First-principles data

[optB88-vdW] Ge₂Lu₂Mg (P4/mbm): density of states N(E) averaged over approximately EF ± 0.2 eV = 0.266 states/eV per atom
[SCAN0] CaPbS₄Sr₂ (P2/m): computed widest band gap in the vicinity of the Fermi level = 4.000 eV, computed E_LUMO − E_HOMO = 4.000 eV
[rVV10] Ge₃Te₄ (R3̄m) (remark: doubtful): density of states N(E) averaged over approximately EF ± 0.2 eV = 0.662 states/eV per atom
[SG4] CaCd₂Cu₉, thin (100)-oriented layer, about 8 Å thick, with Ag for the outermost Cd: density of states N(E) averaged over approximately EF ± 0.2 eV = 0.386 states/eV per atom
[GGA-PBEsol] FeGa3 (P42/mnm), Co substituting for Fe, 1 in 8: unit-cell edge length a = 6.173 angstrom, c lattice constant = 6.455 angstrom, average bond length at the dopant site (9 nearest neighbors) = 2.445 angstrom, volume change per atom = -0.180 %
[r2SCAN meta-GGA] NZr₂ (P3̄m1) (remark: doubtful: two programs disagree under PBEsol): c lattice constant = 5.256 angstrom
[BEEF-vdW] LaRhNiAl2 (P4/nmm), (100) surface, 8.5 Å film: work function = 3.95 eV
[PET-OMAD-S+D3(BJ) (machine-learned potential)] CsLiPbSe₂ (C2/m): softest optical mode frequency at q = 0 (negative if unstable) = 26.64 cm-1
[GGA-PBEsol] Ga₂O₄Zn (I4₁/amd), Cr_Zn, 1 in 4 (remark: doubtful: two programs disagree under PBEsol): largest atomic spin magnetic moment = 3.454 Bohr magnetons
[r2SCAN meta-GGA] Rh2CoSe6 (C2/m): unit-cell edge length a = 18.45 angstrom, lattice constant b = 3.666 angstrom, c lattice constant = 4.921 angstrom, density ρ = 7.372 g cm⁻³, average nearest-neighbor distance = 2.426 angstrom, ∠(a, c) of the conventional cell = 90.13 °
[MACE-MPA-0 (machine-learned potential)] CrIr₄Ti₈V₃ (Pm3̄m): bulk modulus B0 = 174 GPa
[HSE06 hybrid DFT] LiSn2BiSe4 (P2/m), neutral Bi-on-Li antisite, 32-atom cell: computed E_LUMO − E_HOMO = 0.000 eV